[harmonic transition-state theory on r2SCAN+rVV10//rev-vdW-DF2] dissociation of adsorbed HCOOH into COOH* and H* on Ru(10-15) bearing 1.2 2,4-dimethylpentadienyl per nm², 1.69 nm² cell, dmpd: 2,4-dimethylpentadienyl (remark: the same calculation in rev-vdW-DF2 missed its lab check on clean surfaces' barriers; any barrier to entering the layer is left out): log₁₀ of the reaction probability per gas-surface collision at 300 °C, without blocking by the layer = 0.0
[harmonic transition-state theory on r2SCAN+rVV10//rev-vdW-DF2] the reaction Rh(MeCp)(chd)* → Rh(chd)* + (MeCp)* on Rh(111) precovered with 7.6 O per nm², 1.57 nm² cell, chd: 1,3-cyclohexadiene (remark: the same calculation in rev-vdW-DF2 missed its lab check on clean surfaces' barriers; the layer has a lower arrangement that the search missed; the energy of spin polarization is rev-vdW-DF2's; the search may have missed a lower arrangement of the layer; any barrier to entering the layer is left out; the slab's lower magnetic state isn't used; may be too fast, as any rise to the separated fragments isn't counted): log₁₀ of the reaction probability per gas-surface collision at 300 °C, without blocking by the layer = -1.4